Computed values

Formula & Symmetry & Case & Theory & Remark & Result \\
\hline
amorphous SiO2 surface model (OH coverage = 4.1 nm⁻²) & - & band of the antisymmetric deformation of CH3 bonded to N (mixed with the antisymmetric deformation of CH3 bonded to C; scissor of CH2 bonded to C and N; 4 modes per cell) at the reacting site before the step (O)2Hf(NEtMe)2* + H2O → (O)2Hf(NEtMe)(OH)* + HNEtMe (earlier: Hf(NEtMe)4 binds at O-H and loses NEtMe as HNEtMe, then the grafted group loses NEtMe as HNEtMe to another O-H), 1.5 nm² supercell & DFT (PBEsol) & not checked against measurements; one small patch, and a learned potential made the glass; rough, from few k-points & infrared intensity (per cell, summed over both in-plane directions) 29 km/mol \\
monoclinic hafnia & P21/c, #14 & defect pair of substitutional La on the Hf site and substitutional Ta on the Hf site, lowest-energy configuration for each charge state & DD-r2SCAN & the supercell may bias an open shell's anisotropy; not checked against measurements & slope of the formation energy with tensile biaxial strain in the (001) plane (charge -1, Fermi level at the valence band top) -262 meV/%; slope of the formation energy with tensile strain under uniaxial stress along [100] (charge -1, Fermi level at the valence band top) -121 meV/% \\